Simulation summary

When NbF5 + SiCl3 → NbF4 + SiCl3F (abstraction, gas phase) is calculated with transition-state theory with Eckart tunneling on r²SCAN-D4//ωB97X-D3(BJ) (remark: not checked against measurements), the log10 of the rate constant in cm³ molecule⁻¹ s⁻¹ (100 °C, high-pressure limit) is -15.6, the log10 of the rate constant in cm³ molecule⁻¹ s⁻¹ (200 °C, high-pressure limit) is -15.5, the log10 of the rate constant in cm³ molecule⁻¹ s⁻¹ (300 °C, high-pressure limit) is -15.4 and the log10 of the rate constant in cm³ molecule⁻¹ s⁻¹ (400 °C, high-pressure limit) is -15.3. When the gas-phase ligand exchange NbBr5 + SiH2Cl2 → NbBr4Cl + SiH2BrCl is calculated with transition-state theory with Eckart tunneling on PW6B95-D3(BJ)//ωB97X-D3(BJ) (remark: not checked against measurements), the log10 of the rate constant in cm³ molecule⁻¹ s⁻¹ (100 °C, high-pressure limit) is -24.1, the log10 of the rate constant in cm³ molecule⁻¹ s⁻¹ (200 °C, high-pressure limit) is -22.2, the log10 of the rate constant in cm³ molecule⁻¹ s⁻¹ (300 °C, high-pressure limit) is -21.0 and the log10 of the rate constant in cm³ molecule⁻¹ s⁻¹ (400 °C, high-pressure limit) is -20.0. When the gas-phase addition WOCl4 + HI → W(OH)Cl4I is calculated with transition-state theory with Eckart tunneling on PBE0-D3(BJ)//ωB97X-D3(BJ) (remark: not checked against measurements; may be far slower at low pressure), the log10 of the rate constant in cm³ molecule⁻¹ s⁻¹ (100 °C, high-pressure limit) is -24.9, the log10 of the rate constant in cm³ molecule⁻¹ s⁻¹ (200 °C, high-pressure limit) is -22.5, the log10 of the rate constant in cm³ molecule⁻¹ s⁻¹ (300 °C, high-pressure limit) is -20.9 and the log10 of the rate constant in cm³ molecule⁻¹ s⁻¹ (400 °C, high-pressure limit) is -19.8. When the gas-phase reaction HfCpCl3 + Si(NH2)4 → Hf(NHSi(NH2)3)Cl3 + CpH (second reactant: a molecular model of an amino group; surface modeled: silicon nitride) is calculated with transition-state theory with Eckart tunneling on PW6B95-D3(BJ)//ωB97X-D3(BJ) (remark: not checked against measurements; the pair has a much lower bound form, so the molecule may stay on the site instead; another of the model's groups binds in the highest saddle, which may lie too low), the log10 of the rate constant in cm³ molecule⁻¹ s⁻¹ (100 °C, high-pressure limit) is -23.7, the log10 of the rate constant in cm³ molecule⁻¹ s⁻¹ (200 °C, high-pressure limit) is -22.2, the log10 of the rate constant in cm³ molecule⁻¹ s⁻¹ (300 °C, high-pressure limit) is -21.2 and the log10 of the rate constant in cm³ molecule⁻¹ s⁻¹ (400 °C, high-pressure limit) is -20.4.